[HSE] orthorhombic Sc6Li2CdGa3 (Immm, orthorhombic): mean atomic volume = 20 Å³ per atom
[r²SCAN] 2H-YCuO2, uniaxial strain ∥ [0001]: +0.8%: mean atomic volume = 15 Å³ per atom
[HISS] monoclinic RbSiH3 (P21/m, monoclinic): mean atomic volume = 18 Å³ per atom
[HSE12s] tetragonal LaRhAl4Si2 (P4/mmm, tetragonal): mean atomic volume = 18 Å³ per atom
[PET-OMat-S (machine-learned potential)] ZrCrAu8 (P4/m): mean atomic volume = 18 Å³ per atom
[LDA] CsRbMg2As2 (P4mm): mean atomic volume = 28 Å³ per atom
[GGA-PBEsol] tetragonal Sc3Ti3Ru2Al4 (I4/mmm, tetragonal): mean atomic volume = 16 Å³ per atom
[rigid-ion Morse (force field)] orthorhombic MgSnO3 (Cmcm, orthorhombic): mean atomic volume = 11 Å³ per atom